When CdHgBeSe₃ [Imm2] is calculated with DFT-PBEsol, the lowest q = 0 optical phonon frequency ν_opt (minus sign if imaginary) is 24.08 cm^-1. We ran HSEsol on Ni₂HfSi₂ [I4/mmm] (under 10 GPa) and found that its lowest q = 0 optical phonon frequency ν_opt (minus sign if imaginary) is 162.4 cm^-1. We ran PET-OMAD-S (machine-learned potential) on Ga₂In₂AsSb₃ [Pmm2] and found that its lowest q = 0 optical phonon frequency ν_opt (minus sign if imaginary) is 38.68 cm^-1. When In₄NAs₃ [R3m] is calculated with PET-OMat-S (machine-learned potential), the lowest q = 0 optical phonon frequency ν_opt (minus sign if imaginary) is 33.06 cm^-1. We ran DFT-r2SCAN on TiAu2 [I4/mmm] (+2.4% biaxial strain in the (100) plane, other dimensions held) and found that its lowest q = 0 optical phonon frequency ν_opt (minus sign if imaginary) is 100.0 cm^-1. When Bi3Sb2Te [P-3m1] is calculated with DFT-PBEsol, the lowest q = 0 optical phonon frequency ν_opt (minus sign if imaginary) is 40.68 cm^-1. When ordered In₀.₅Al₀.₅O [Pna2₁] is calculated with DFT-HSE06, the lowest q = 0 optical phonon frequency ν_opt (minus sign if imaginary) is 24.61 cm^-1. We ran rigid-ion Morse (force field) on cuprite (red copper oxide) (shear strain of +4.5% between the [110] and [001] directions) and found that its lowest q = 0 optical phonon frequency ν_opt (minus sign if imaginary) is -39.44 cm^-1. When BiPbAu [P3m1] is calculated with DFT-r2SCAN (remark: doubtful: it relaxed to a cell whose proportions differ from the given one's by over 8%), the lowest q = 0 optical phonon frequency ν_opt (minus sign if imaginary) is 63.47 cm^-1. When TaMoSe2Te2 [P3m1] (-0.8% biaxial strain in the (0001) plane) is calculated with rVV10, the lowest q = 0 optical phonon frequency ν_opt (minus sign if imaginary) is 18.98 cm^-1. We ran PET-MAD-S 1.6+D3(BJ) (machine-learned potential) on PtHfSi [F4̄3m] and found that its lowest q = 0 optical phonon frequency ν_opt (minus sign if imaginary) is 188.1 cm^-1, its κl,avg (300 K) is 32.35 W m⁻¹ K⁻¹ and its Tr(κL)/3 at 300 K with zero isotopic mass variance is 33.67 W m⁻¹ K⁻¹. We ran DFT-HSE06 on HgTlAlSeTe3 [P1] and found that its lowest q = 0 optical phonon frequency ν_opt (minus sign if imaginary) is 36.72 cm^-1. When ordered Cd₀.₈Hg₀.₂Te [I4̄] is calculated with DFT-PBEsol, the lowest q = 0 optical phonon frequency ν_opt (minus sign if imaginary) is 32.30 cm^-1, the κl,avg (300 K) is 2.312 W m⁻¹ K⁻¹, the in-plane (⊥ c) lattice thermal conductivity at 300 K is 2.356 W m⁻¹ K⁻¹, the lattice thermal conductivity parallel to c (300 K) is 2.225 W m⁻¹ K⁻¹ and the Tr(κL)/3 at 300 K with zero isotopic mass variance is 2.325 W m⁻¹ K⁻¹. When Cd₂Ir₃Zr₂ [R3̄m] is calculated with DFT-HSE06, the lowest q = 0 optical phonon frequency ν_opt (minus sign if imaginary) is 75.90 cm^-1. We ran DFT-PBEsol on ScKSe₂ [R3̄m] (fixed KScS₂ cell) and found that its lowest q = 0 optical phonon frequency ν_opt (minus sign if imaginary) is 144.8 cm^-1, its average electronic part of the relative permittivity is 7.369, its n_avg (long-wavelength limit, mean over directions) is 2.715 and its birefringence Δn (ne − no) is -0.564. When 2H-stannic sulfide ([112̄0] axis strained by +2.4%, remaining dimensions unchanged) is calculated with r²SCAN+D3(BJ), the lowest q = 0 optical phonon frequency ν_opt (minus sign if imaginary) is 195.0 cm^-1. When Sn₂SiS₂Se₄ [P3m1] (under 2 GPa) is calculated with PET-OMat-S+D3(BJ) (machine-learned potential), the lowest q = 0 optical phonon frequency ν_opt (minus sign if imaginary) is 26.55 cm^-1. When ZrTe₂ (zirconium(IV) telluride) [R3̄m] ([112̄0] axis strained by +2.4%, remaining dimensions unchanged) is calculated with HSE06+D3(BJ), the lowest q = 0 optical phonon frequency ν_opt (minus sign if imaginary) is 104.5 cm^-1. When Nb2PtAu [P4/mmm] is calculated with PET-OMat-S (machine-learned potential), the lowest q = 0 optical phonon frequency ν_opt (minus sign if imaginary) is 73.03 cm^-1. When HgCdSeTe [P3m1] is calculated with PET-OMat-S (machine-learned potential), the lowest q = 0 optical phonon frequency ν_opt (minus sign if imaginary) is 20.12 cm^-1. When NiNb2O6 [C2/m] is calculated with DFT-PBEsol, the lowest q = 0 optical phonon frequency ν_opt (minus sign if imaginary) is -136.6 cm^-1. We ran MACE-MPA-0 (machine-learned potential) on Si₅C [P3m1] and found that its lowest q = 0 optical phonon frequency ν_opt (minus sign if imaginary) is 96.88 cm^-1. When Mg2Hg2Se3Te [R3m] is calculated with DFT-PBEsol, the lowest q = 0 optical phonon frequency ν_opt (minus sign if imaginary) is 18.26 cm^-1. When SrMgNI [P-6m2] is calculated with PET-OMat-S (machine-learned potential), the lowest q = 0 optical phonon frequency ν_opt (minus sign if imaginary) is 40.61 cm^-1. When ZnN₆ [C2] ((001) in-plane biaxial strain of -2.4%, no out-of-plane cell relaxation) is calculated with DFT-r2SCAN, the lowest q = 0 optical phonon frequency ν_opt (minus sign if imaginary) is 48.98 cm^-1, the average electronic part of the relative permittivity is 3.039 and the n_avg (long-wavelength limit, mean over directions) is 1.743. We ran DFT-r2SCAN on Ba4Zn2BiAsSb2 [Pm] and found that its lowest q = 0 optical phonon frequency ν_opt (minus sign if imaginary) is 43.24 cm^-1. When NbYGe [P4/nmm] is calculated with DFT-PBEsol, the lowest q = 0 optical phonon frequency ν_opt (minus sign if imaginary) is 110.8 cm^-1. When Ba2Sr2AsSbCl2 [P2/m] is calculated with DFT-r2SCAN, the lowest q = 0 optical phonon frequency ν_opt (minus sign if imaginary) is -38.94 cm^-1. When W3MoS5Se3 [P3m1] (+0.8% uniaxial strain along [11-20]) is calculated with CHGNet 0.3.0+D3(BJ) (machine-learned potential), the lowest q = 0 optical phonon frequency ν_opt (minus sign if imaginary) is 12.23 cm^-1. When SnCoMn₂ [F4̄3m] is calculated with DFT-HSE06, the lowest q = 0 optical phonon frequency ν_opt (minus sign if imaginary) is 136.9 cm^-1. We ran DFT-r2SCAN on Zn₄HgSe₂Te₃ [R3m] (uniaxial strain ε = +2.4% along [112̄0]) and found that its lowest q = 0 optical phonon frequency ν_opt (minus sign if imaginary) is 18.26 cm^-1. When ordered Mg₀.₂Zn₀.₈Se [R3m] is calculated with DFT-PBEsol, the lowest q = 0 optical phonon frequency ν_opt (minus sign if imaginary) is 30.46 cm^-1, the κl,avg (300 K) is 11.83 W m⁻¹ K⁻¹, the in-plane (⊥ c) lattice thermal conductivity at 300 K is 13.09 W m⁻¹ K⁻¹, the Tr(κL)/3 at 300 K with zero isotopic mass variance is 12.37 W m⁻¹ K⁻¹, the average electronic part of the relative permittivity is 6.845 and the n_avg (long-wavelength limit, mean over directions) is 2.616.